Simulation summary

MACE-MPA-0 (machine-learned potential) run on (100)-oriented NaLuSSe surface (I4₁md), slab thickness = 11.2 Å finished: specific surface energy = 0.35 J/m2
HSE06@PBE run on LiNbO₃ (lithium niobate), (0001) surface slab, ca. 9 Å thick, outermost lithium exchanged for potassium finished: computed Eg (direct) = 4.220 eV
DFT-PBE run on (0001)-oriented alpha-quartz germanium dioxide surface, slab thickness = 11.4 Å finished: ionization potential (IP) = 8.32 eV
DFT-PBEsol run on (112̄0)-oriented NdKTe₂ surface (R3̄m), slab thickness = 4.6 Å finished: computed electronic band gap = 0.00 eV
DFT-PBEsol run on Pb, (0001) film, about 15 Å thick, with Sb for the outermost Pb finished: vacuum work function = 4.56 eV
RPBE+D3 run on C (Fd-3m), (111) surface, 14.4 Å film, hydrogen-capped finished: electron affinity = 0.87 eV
DFT-PBE run on (001)-oriented gamma-lithium aluminate surface, slab thickness = 7.9 Å finished: mean nearest-neighbour distance = 1.768 Å, extent of the slab's atomic coordinates along the surface normal = 6.447 Å, shortest interatomic distance = 1.676 Å
hybrid DFT (HSE06) run on Al₂Bi₂Cu₂S₃Cl₈ (P6₃/m), isolated sheet, 2-layer finished: ionization potential (IP) = 6.99 eV
DFT-PBE run on TiHf₃N₄ (P1̄), +1.5% in-plane biaxial strain, (010)-oriented (pseudocubic {110}) finished: DOS near EF (about ±0.4 eV) = 0.383 states/eV per atom
r²SCAN+D3(BJ) run on W4S3Se3Te2 (P3m1), Bi substituting for Te (site 1 of 2), 1 in 6 (remark: doubtful: the moment doesn't fit the electron count, so bands are partly filled on this k-mesh) finished: computed largest energy gap near the Fermi level = 0.290 eV, computed occupied-unoccupied gap = 0.000 eV
DFT (LDA) run on Sn₂AsBr (Pmn2₁), isolated sheet, 1L finished: computed Eg (direct) = 0.849 eV
DFT-PBEsol run on (112̄0)-oriented CoMnGe surface (P6₃/mmc), slab thickness = 4.0 Å finished: vacuum work function = 4.67 eV
DFT (r2SCAN) run on WTaO₄ (P6̄m2) (remark: doubtful) finished: DOS near EF (about ±0.4 eV) = 0.340 states/eV per atom
DFT-PBE run on Ge₃Si₃N₈ (P31c), antimony on the silicon site, site fraction 1/6 finished: ΔE_sub = 6.08 eV
DFT-PBE run on Al4InP3Sb2 (Cm) finished: cell volume per atom = 25.7 Å³ per atom
r²SCAN+rVV10 run on GeSi5N8 (I-4), neutral Si vacancy (site 2 of 2), 28-atom cell, from the pure elements (remark: doubtful: it includes the strain energy of another functional's geometry) finished: formation energy = 10.36 eV